## Ta2O5 (space group Pmmn), (010) surface plane, slab thickness = 13.0 Å
PBE results
IP: 5.56 eV

## monoclinic HfO2 (space group P21/c), (001) surface plane, slab thickness = 10.4 Å
HSEsol results
remark: doubtful: the cells may differ in a second way, such as a distortion that only some of them made, so their differences needn't come from the stated change
IP: 8.24 eV

## GaAlN2 (space group Cm), (010) surface, 4.8 Å film
HSE06@PBE results
computed lowest direct band-gap energy E_dir: 2.739 eV

## MgAl7P8 (space group Fmm2), small pair separation
PBEsol results
computed largest eigenvalue gap in the neighborhood of the Fermi level: 1.275 eV
computed HOMO-LUMO energy gap ΔEHL: 0.000 eV

## MoSTe (space group Cm), two-dimensional (2D) nanosheet, 3-layer slab
LDA results
remark: doubtful
electron affinity χ: 4.30 eV

## GeBi2Te4 (space group R3m), two-dimensional (2D) nanosheet, 1-layer slab
rev-vdW-DF2 results
mean nearest-neighbour (NN) spacing: 3.029 Å
vertical distance between the top and bottom atoms: 11.30 Å
a-axis length: 4.309 Å

## sinoite (Si2N2O)
LAK results
computed E_gap: 5.60 eV

## NbV2MoO6 (space group R3), Zr substituting for Nb, 1 in 4
r2SCAN+rVV10 results
remark: doubtful: it includes the strain energy of another functional's geometry
substitutional energy: -3.84 eV

## SnGeSTe (space group R3m), (11-20) surface, 6.2 Å film
r²SCAN results
remark: doubtful: it includes the strain energy of another functional's geometry
E_surf: 0.32 J m-2

## Li3GdAg4 (space group Im-3m)
PET-OMat-S (machine-learned potential) results
incompressibility: 42 GPa

## FeCo2, thin (001)-oriented layer, film thickness ca. 8 Å, {0001} surface in the underlying hexagonal setting
r²SCAN results
E_vac − EF: 5.03 eV

## rutile GeO2, (100) surface plane, slab thickness = 4.4 Å
PBEsol results
E_surf: 1.00 J m-2

## RbNaO6 (space group I222)
PBE+D3(BJ) results
remark: doubtful: it includes the strain energy of another functional's geometry
formation enthalpy: -0.58 eV/atom

## Ga2Al2P3As (space group Cm)
r²SCAN results
shortest interatomic distance d_min: 2.357 Å

## NbSSe (space group P63mc), two-dimensional (2D) nanosheet, 1-layer slab
PBE+D3(BJ) results
near-Fermi-level density of states (DOS, window half-width ≈ 0.2 eV): 0.906 states/eV per atom

## Zn5Se4Te (space group R3m)
LDA results
formation enthalpy: -0.59 eV/atom

## YAlSc4In2N8 (space group C2/m)
LDA results
cell volume per atom: 11.4 Å³ per atom

## Sn2Si5Ge7 (space group Cm), silicon-site gallium (GaSi) (site 3 of 5), substitution level 1/15
vdW-DF-cx results
remark: doubtful: it includes the strain energy of another functional's geometry
substitutional energy: -0.36 eV

## scheelite-type HfGeO4, hafnium-site vanadium, substitution level 1/4
TASK results
total spin moment per cell: 1 μB
max. atomic spin moment ms: 1.194 μB

## ZrNi4As2 (space group P42/mnm), (001) surface plane, slab thickness = 3.7 Å
SevenNet-0 (machine-learned potential) results
E_surf: 1.59 J m-2

## P-AuBr, two-dimensional (2D) nanosheet, 1-layer slab
r2SCAN+D3(BJ) results
remark: doubtful
hole effective mass (harmonic mean over directions): 0.521 mₑ

## Hg2PBr (space group R3m)
PBE results
a-axis length: 4.391 Å
cell parameter along the c axis: 22.80 Å
density ρ: 6.702 g/cm³
mean nearest-neighbour (NN) spacing: 2.601 Å
shortest interatomic distance d_min: 2.455 Å

## AgCu2Sn (space group Pmn21), (100) surface, 4.4 Å film
PBEsol results
E_surf: 0.94 J m-2

## Cd2SSe (space group P4/mmm), neutral selenium-on-sulfur antisite defect (SeS), 32-atom supercell, referenced to the pure elements
PBE+D4 results
defect formation enthalpy ΔHf: 0.28 eV